DFT results

CoRbF4 (Cm)
functional: r2SCAN+U
remark: the magnetic order is undecided
largest site-resolved magnetic moment: 3.08 Bohr magnetons
magnetisation μ_0M: 0.17 T
energy by which FM order is favored over the best competing order: -78 meV per magnetic atom